Simulation summary

| Compound | Space group | observed | Functional | Remark | Calculated band gap [eV] |
|---|---|---|---|---|---|
| SrGd2ThAs4 | P2/c | - | r2SCAN | without spin-orbit coupling | 0.15 |
| Cs2Ge4O9 | P63/m | - | r²SCANh | - | 4.53 |
| FeGdO₆PbTi | Pc | - | HSE06 | - | 2.62 |
| BLuO₃ | R-3c | - | PBE0 | - | 6.22 |
| Cs₂CuSTe₃V | P-1 | - | HSE06 | - | 1.52 |
| Li2SrTiSe4 | I-42m | - | HSE06 | - | 2.32 |
| As₂Cd₄GaInS₄ | Cm | - | DD-RSH-CAM with spin-orbit coupling | - | 1.43 |
| AgDySe₂ | I4₁md | - | HSE06 | 4f levels left out | 1.44 |
| Nb17V6Tc8O16 | P4/mmm | - | r2SCAN | - | 0.00 |
| CoH₂Ni | Pmma | - | r2SCAN | - | 0.00 |
| Ni2InGa | P-6m2 | - | r2SCAN | - | 0.00 |
| CaHMnP | P4/nmm | - | HSE06 | - | 1.32 |
| Mg2AuAlO4 | P2/m | - | HSE06 | - | 2.17 |
| NaAu3Ga2Al2S8 | Pbam | - | r²SCANh | - | 2.91 |
| As2Se3 | Ia-3 | As2Se3 (amorphous): optical gap 1.8 eV (approximate) | HSE06 | - | 1.91 |
| alpha-C₃Mg₂ | - | - | HSE06 | - | 2.41 |
| Tl2AlTa2VO10 | Pna21 | - | HSE06 | - | 3.56 |
| Hf₂O₆RbY | P2/m | - | r²SCAN0 | - | 6.12 |
| InSbSe₆Si₂ | P-31c | - | HSE06 | - | 1.22 |
| MgN₄SiW | R-3 | - | HSE06 | - | 2.74 |
| Bi₂KNi₂SbZr₂ | P3m1 | - | r2SCAN | - | 0.19 |
| In₃O₄ | Fd-3m | - | r2SCAN | - | 0.00 |
| La₄O₁₃RaSi₃ | P6₃ | - | HSE06 | - | 6.44 |
| Cl₂₀FGeNb₉O₉ | Cm | - | G0W0 with spin-orbit coupling | - | 2.41 |
| Na5InSe4 | Pbca | - | r²SCAN+rVV10 | - | 2.33 |
| CMg₂O₂V | I4/mmm | - | r2SCAN | - | 0.00 |
| CdGe₈Se₂ | P-3m1 | - | HSE06 | - | 0.43 |
| AlCs₂GaSe₄ | C2 | - | HSE06 | - | 3.55 |
| Ge₇Se | Cmcm | - | HSE06 | - | 0.11 |
| SSi₂Te | P1 | - | r²SCAN+rVV10 | - | 0.62 |
| Sn₃Te₆Y₂ | C2/m | - | r²SCAN+rVV10 | - | 0.62 |
| LaS₂Tl | R-3m | - | HSE06 | - | 2.62 |